First-principles data

the aqueous cleavage of the Si-N bond of SiF3-NHBH2 (a cluster model of SiBN) by OH⁻, 3 further explicit waters, etchant at 1 mol/L, an alternative to the lowest path found, associative path
functional: PBE0-D3(BJ)/SMD//B3LYP-D4
remark: this method missed its lab check; ωB97M-V's Si-N barriers are far below those from measured etch rates
Δ‡G at 25 °C (greatest increase from the reactants or any preceding local minimum): 88.9 kJ/mol

aqueous H2PO4⁻ scission of the Si-O bond of Si(OH)2-O within the cyclic cluster Si(OH)2O(SiH2O)4, a SiO2 model, 3 further explicit waters, etchant at 1 mol/L, an alternative to the lowest path found, associative path
functional: ωB97M-V/C-PCM//B3LYP-D4
remark: this method missed its lab check
Δ‡G at 25 °C (greatest increase from the reactants or any preceding local minimum): 73.6 kJ/mol

Si–N bond scission by aqueous HF/H3PO4 in the SiN_x model cluster Si(NH2)(OH)2-NHSiH3, 3 further explicit waters, etchant at 1 mol/L, its parts already together, associative path
functional: ωB97M-V/C-PCM//B3LYP-D4
remark: this method missed its lab check; probably overstates the barrier, as another protonated group would leave first; ωB97M-V's Si-N barriers are far below those from measured etch rates
Δ‡G at 25 °C (greatest increase from the reactants or any preceding local minimum): 65.6 kJ/mol
log10 of the per-bond transition state theory rate in s⁻¹ at 25 °C with 1 M preformed etchant complex: 1.3

Si-N cleavage reaction in silicon nitride wet etching by aqueous H2F3⁻ (model cluster Si(NH2)2(OH)-NH2), 3 further explicit waters, etchant at 1 mol/L, associative path
functional: DLPNO-CCSD(T)/CBS//B3LYP-D4 plus ωB97M-V/SMD solvation
remark: this method missed its lab check; ωB97M-V's Si-N barriers are far below those from measured etch rates
largest free energy barrier at 25 °C measured from the reactants or any preceding on- or off-pathway minimum: 27.3 kJ/mol
log10 of the per-bond transition state theory rate in s⁻¹ at 25 °C in 1 M etchant: 8.0

the aqueous oxidation of the Ge-Si bond of Ge(OH)3-SiH3 (a cluster model of SiGe) by H2O2 with HF, 3 further explicit waters, etchant at 1 mol/L, its parts already together, an alternative to the lowest path found, multistep oxidation
functional: PBE0-D3(BJ)/SMD//B3LYP-D4
remark: this method missed its lab check; rough, as a constrained structure stands in for a saddle; ωB97M-V's barriers for Ge and SiGe are far above those from measured etch rates
Δ‡G at 25 °C (greatest increase from the reactants or any preceding local minimum): 72.7 kJ/mol

aqueous-phase oxidation of the germanium–silicon bond in GeH2(OH)-SiH3 (a model cluster for SiGe) using H2O2 as the oxidant along with HCl, 3 further explicit waters, etchant at 1 mol/L, its parts already together, multistep oxidation
functional: ωB97M-V/C-PCM//B3LYP-D4
remark: this method missed its lab check; ωB97M-V's barriers for Ge and SiGe are far above those from measured etch rates
Δ‡G at 25 °C (greatest increase from the reactants or any preceding local minimum): 81.4 kJ/mol
log10 of the per-bond transition state theory rate in s⁻¹ at 25 °C with 1 M preformed etchant complex: -1.5

H3PO4 attack on a Zr(OH)F2-OZr(OH)3 cluster representing ZrO2 with Zr–O bond rupture in aqueous medium, 3 further explicit waters, etchant at 1 mol/L, a second alternative to the lowest path found, a path on which the metal first binds the new group
functional: LC-ωPBE-D3(BJ)/SMD//B3LYP-D4
remark: this method missed its lab check; the metal has fewer neighbors than in many solids, so may react far more easily than its film; the metal may hold too few waters; ωB97M-V's barriers on metals are below measured ones; forms with a further bridge, which can be much lower, were left out
Δ‡G at 25 °C (greatest increase from the reactants or any preceding local minimum): 57.7 kJ/mol

the aqueous cleavage of the Si-O bond of Si(OSiH3)2(OH)-OH (a cluster model of SiO2) by HF with H3PO4, 3 further explicit waters, etchant at 1 mol/L, its parts already together, associative path
functional: ωB97M-V/C-PCM//B3LYP-D4
remark: this method missed its lab check
Δ‡G at 25 °C (greatest increase from the reactants or any preceding local minimum): 66.9 kJ/mol
log10 of the per-bond transition state theory rate in s⁻¹ at 25 °C with 1 M preformed etchant complex: 1.1